mBEEF predicts that Hg2Cd3S2Te3 (R3m) (remark: doubtful: it includes the strain energy of another functional's geometry) has a ΔEf of -0.43 eV atom⁻¹.
DFT-HSE06 gives the point defect Cr_Mo in barium molybdenum fluoride (BaMoF6) (R-3) (1 in 4) a N(E) within ~0.4 eV of EF of 0.199 states/eV per atom, a near-EF spin polarization of 100 %, a net spin magnetic moment per cell of 8 μ_B and a highest spin magnetic moment among all atomic sites of 2.479 μ_B.
DFT-HSE06 gives La4Cs4Se3STe4 (R3m) a calculated density of 4.928 g/cm3, a mean nearest-neighbour distance of 3.229 Å, a unit cell dimension a of 9.175 Å, a c lattice constant of 25.88 Å, an average bond length from Se to its 3 closest atoms of 3.059 Å and an average bond length from S to its 3 closest atoms of 2.941 Å.
r2SCAN+rVV10 predicts that indium aluminum oxide (In3AlO6) (P-6m2) has a cell volume per atom of 12.1 Å³ per atom.
optB86b-vdW gives the neutral point defect Vac_Ni in nickel selenide (Ni2Se3) (R-3c) (30-atom cell, Ni-rich) (remark: doubtful: it includes the strain energy of another functional's geometry) an energy of formation of 1.14 eV.
rVV10 gives Ge2Te (P2_1/m) an incompressibility of 36 GPa.
DFT-r2SCAN predicts that TiNb2CN2 (I4/mmm) has a unit cell dimension a of 3.094 Å, a c lattice constant of 13.32 Å, a calculated density of 7.128 g/cm3, a mean nearest-neighbour distance of 2.126 Å and a shortest interatomic distance of 2.061 Å.
SevenNet-0 (machine-learned potential) predicts that the point defect F_O in RuSrTeO6 (P312) (1 in 18) has a substitution energy E_sub of -0.86 eV.
DFT-PBEsol predicts that hafnium platinum germanide (HfPtGe) (P-62m) has a N(E) within ~0.4 eV of EF of 0.406 states/eV per atom.
EAM (force field) gives intermetallic Pd4Au3 (C2/m) a cell volume per atom of 15.7 Å³ per atom.
DFT (LDA) gives the neutral point defect B_i in intermetallic Mg2YAg (Cmcm) (32-atom cell) a N(E) within ~0.4 eV of EF of 0.630 states/eV per atom.
DFT-r2SCAN predicts that lithium vanadium fluoride (LiVF6) (C2/m) has a cell volume per atom of 12.6 Å³ per atom.
DFT-PBEsol gives the (101) face of intermetallic Sc3Au2Cu (P4/mmm) (6.3 Å film) a vacuum work function of 3.51 eV.
DFT-HSE06 predicts that cobalt zinc silicide (Co2ZnSi) (Cmmm) has a Debye temperature from elastic wave velocities of 536.0 K.
DFT-r2SCAN predicts that a 2D form of TiGeTe4 has an E_vac − E_VBM of 4.83 eV.
RS-DDH gives Cs2InBiI6 (R-3) a calculated largest energy gap near the Fermi level of 1.760 eV and a calculated energy separation between the highest filled and lowest empty states of 1.760 eV.